Calculated properties

bare Ru(0001), intact adsorbed CO2, coverage 0.99 per nm² / r2SCAN on r2SCAN+rVV10 geometries / work function with the adsorbate present: 5.44 eV
bare Ir(111) slab, intact adsorbed N2, surface coverage 0.98 nm⁻² / r2SCAN on r2SCAN+rVV10 geometries / work function with the adsorbate present: 5.49 eV
bare C54-TiSi2(001), reacted F2 (split into 2 × F (on Ti)), coverage 0.64 per nm² / r2SCAN on r2SCAN+rVV10 geometries (remark: the thin slab distorts; the surface is metastable, as it has a lower form; other products may be lower) / work function with the adsorbate present: 4.32 eV
bare RuAl(110), reacted SiMe3(OMe) (split into C3H9OSi (on Al and Ru) and CH3 (on Al and Ru)), coverage 1.00 per nm² / r2SCAN on r2SCAN+rVV10 geometries (remark: other products may be lower) / work function with the adsorbate present: 3.86 eV
O-covered Mo(110) (0.50 ML, threefold sites, 2×1), intact adsorbed GaEt3, surface coverage 0.89 nm⁻² / r2SCAN on r2SCAN+rVV10 geometries (remark: at best metastable, as a reacted form is lower) / work function with the adsorbate present: 4.81 eV
bare NiSi(010), in the setting Pnma, whose b is the shortest axis, reacted B2H6 (split into B2H5 (on Ni and Si) and H (on Si)), coverage 0.89 per nm² / r2SCAN on r2SCAN+rVV10 geometries (remark: the thin slab distorts; the surface is metastable, as it has a lower form; other products may be lower) / work function with the adsorbate present: 4.67 eV
bare TiN(100), intact adsorbed BuOH, coverage 0.86 per nm² / r2SCAN on r2SCAN+rVV10 geometries / work function with the adsorbate present: 2.21 eV
bare W(110), reacted SiMe3Cl (split into C3H9Si (on W) and Cl (on W)), coverage 0.88 per nm² / r2SCAN on r2SCAN+rVV10 geometries (remark: other products may be lower) / work function with the adsorbate present: 4.12 eV
bare Cu(111), intact adsorbed IF5, coverage 1.14 per nm² / r2SCAN on r2SCAN+rVV10 geometries (remark: partly dissociated, with a bond stretched by over 18%) / work function with the adsorbate present: 5.23 eV
clean NiAl(110), intact adsorbed Al(NMe2)3, surface coverage 1.08 nm⁻² / r2SCAN on r2SCAN+rVV10 geometries / work function with the adsorbate present: 3.79 eV
bare Rh(111) slab, intact adsorbed hexafluoroacetylacetone (enol), surface coverage 1.01 nm⁻² / r2SCAN on r2SCAN+rVV10 geometries / work function with the adsorbate present: 5.40 eV
bare CoSi2(111), ending in a Si-Co-Si trilayer, intact adsorbed SiF2, coverage 0.91 per nm² / r2SCAN on r2SCAN+rVV10 geometries / work function with the adsorbate present: 5.47 eV